DFT results

Q: What does SevenNet-l3i5+D3(BJ) (machine-learned potential) give for GaAl2Sb3 (space group Imm2, No. 44)?
A: The E_f is -0.09 eV atom⁻¹.

Task: estimate the r2SCAN meta-GGA result for NbTaTi2Si4 (space group Pmmm).
Answer: E_f -0.43 eV atom⁻¹

Task: estimate the DFT (PBE) result for Sn3Si2GeSe12 (space group P1, No. 1).
Answer: E_f -0.26 eV atom⁻¹

Q: What does AM05 give for InPbSe2 (space group P4/mmm, No. 123)?
A: The E_f is -0.45 eV atom⁻¹.

Q: What does DFT-LDA give for ordered Sn0.5Ge0.5O (space group Cm, No. 8) (remark: doubtful: it includes the strain energy of another functional's geometry)?
A: The E_f is -1.29 eV atom⁻¹.

Q: What does PET-OMat-S+D3(BJ) (machine-learned potential) give for C3Si3N8 (space group R3, No. 146)?
A: The E_f is -0.28 eV atom⁻¹.

Task: estimate the DFT (PBE) result for Mg2Zn (space group P-62m).
Answer: E_f -0.01 eV atom⁻¹

Q: What does PET-MAD-S 1.6 (machine-learned potential) give for GeSi2N4 (space group P2_1/m, No. 11)?
A: The E_f is -0.93 eV atom⁻¹.

Task: estimate the DFT (PBEsol) result for In2AlP3 (space group P3m1, No. 156).
Answer: E_f -0.30 eV atom⁻¹

Q: What does PBE+U give for SrNiSi2O6 (space group C2/c, No. 15)?
A: The E_f is -2.94 eV atom⁻¹.

Task: estimate the DFT (PBEsol) result for HfSi3C4 (space group P3m1, No. 156) (remark: doubtful: it includes the strain energy of another functional's geometry).
Answer: E_f -0.14 eV atom⁻¹

Q: What does r2SCAN+rVV10 give for ordered VS1.5Te0.5 (space group P3m1, No. 156) (remark: doubtful: it includes the strain energy of another functional's geometry)?
A: The E_f is -0.88 eV atom⁻¹.